Q: What does optB88-vdW give for MoV2S6 [R-3]?
A: The electronic density of states near the Fermi level (within about 0.2 eV) is 0.628 states/eV per atom.

Q: What does PBEsol give for In3Al4P3As4 [R3m]?
A: The hole conductivity effective mass (directional harmonic mean) is 0.203 mₑ, the Voigt–Reuss–Hill shear modulus is 35.40 GPa, the isotropic Young's modulus in the Voigt–Reuss–Hill (VRH) scheme is 90.78 GPa, the C11 is 123.0 GPa and the C12 is 45.49 GPa.

Q: What does PBEsol give for HgPb₂Cl₄ [C2/m]?
A: The incompressibility is 10 GPa.

Q: What does HSE12s give for LaZnGa₂ [R3̄m]?
A: The lowest Γ-point phonon frequency excluding acoustic modes (imaginary reported as negative) is 72.79 cm^-1.

Q: What does r2SCAN give for PbSn₄Se₅ [R3̄m] (remark: without LO-TO splitting)?
A: The ω_max(Γ) is 158 cm^-1.

Q: What does PBEsol give for Cd₂HgZn₃Se₆ [P3m1]?
A: The lowest Γ-point phonon frequency excluding acoustic modes (imaginary reported as negative) is 19.86 cm^-1.

Task: estimate the SevenNet-l3i5 (machine-learned potential) result for TiRh₇ [Fm3̄m] (remark: without LO-TO splitting).
Answer: ω_max(Γ) 242 cm^-1

Task: estimate the r2SCAN+D3(BJ) result for ordered CsLiCdSe₁.₅S₀.₅ [C2].
Answer: effective mass of electrons 0.24 mₑ

Q: What does PET-OMat-S (machine-learned potential) give for V₂CSn MAX phase [P6₃/mmc]?
A: The lowest Γ-point phonon frequency excluding acoustic modes (imaginary reported as negative) is 70.43 cm^-1.

Task: estimate the r2SCAN result for ordered Hg₀.₄Zn₀.₆S [R3m].
Answer: lowest Γ-point phonon frequency excluding acoustic modes (imaginary reported as negative) 17.62 cm^-1, phonon thermal conductivity κ_ph in the plane normal to c at 300 K 1.543 W/mK and Tr(κ_L)/3 at 300 K with zero isotopic mass variance 1.160 W/mK

Task: estimate the MACE-MPA-0 (machine-learned potential) result for MgAg2ZrSe4 [I-42m].
Answer: Voigt–Reuss–Hill shear modulus 8.14 GPa, isotropic Young's modulus in the Voigt–Reuss–Hill (VRH) scheme 22.77 GPa, C11 44.90 GPa, C12 35.17 GPa, C13 32.55 GPa and C33 45.47 GPa

Q: What does rVV10 give for Sc₃AsS₂Se₄ [Cm]?
A: The lowest Γ-point phonon frequency excluding acoustic modes (imaginary reported as negative) is 60.70 cm^-1.

Q: What does HSE06 give for AgInTe2 [I-42d] (+2.25% uniaxial strain along [110], other dimensions held)?
A: The average nearest-neighbor distance is 2.825 Å, the shortest bond length from Ag to its first coordination sphere is 2.831 Å and the maximum first-shell Ag–neighbour separation r_max is 2.846 Å.

Task: estimate the OFR2 result for CoCu₂Ni [C2/m].
Answer: electronic density of states near the Fermi level (within about 0.4 eV) 0.855 states/eV per atom, spin polarization around the Fermi energy -42.72 % and highest spin moment of any atom 1.666 Bohr magnetons

Q: What does optB88-vdW give for PbGe₂Br₆ [C2/m] (remark: doubtful: it includes the strain energy of another functional's geometry)?
A: The heat of formation is -0.99 eV atom⁻¹.

Task: estimate the PBEsol result for ordered K₂PtSe₀.₅S₁.₅ [C2].
Answer: speed of sound (shear waves, polycrystal) 1.957 km s⁻¹ and Debye temperature from elastic constants 224.0 K

Q: What does r2SCAN+rVV10 give for C38-type MnAlGe (-2% uniaxial strain along [001])?
A: The magnetization M is 0.77 Bohr magnetons per atom.
Experimentally, unstrained MnAlGe (Cu2Sb type, P4/nmm) has a saturation moment per atom of 0.567 μB (spontaneous moment).

Task: estimate the HSE06 result for SnHg3S4 [P-43m].
Answer: lowest Γ-point phonon frequency excluding acoustic modes (imaginary reported as negative) 23.07 cm^-1

Task: estimate the rMS-RPBEl result for TiW2CN2 [Amm2].
Answer: electronic density of states near the Fermi level (within about 0.2 eV) 0.058 states/eV per atom

Q: What does HSE06 give for NaBaHgSb [F4̄3m]?
A: The theoretical minimum direct band gap is 1.348 eV.

Task: estimate the PBEsol result for Ti4ZnC2P [P-6m2].
Answer: electronic density of states near the Fermi level (within about 0.2 eV) 0.671 states/eV per atom, Voigt–Reuss–Hill shear modulus 76.81 GPa, isotropic Young's modulus in the Voigt–Reuss–Hill (VRH) scheme 197.1 GPa, C11 264.4 GPa, C12 100.9 GPa and C13 93.53 GPa

Q: What does PBEsol give for SrMgTe₂ [R3̄m]?
A: The total (electronic + ionic) dielectric constant is 15.4.

Task: estimate the r2SCAN result for Ta3Nb4 [I4/mmm] (-1.6% biaxial strain in the (001) plane) (remark: without LO-TO splitting).
Answer: ω_max(Γ) 205 cm^-1

Task: estimate the HSE06 result for ZrAgPdAu [Pmmm] (remark: without LO-TO splitting).
Answer: ω_max(Γ) 168 cm^-1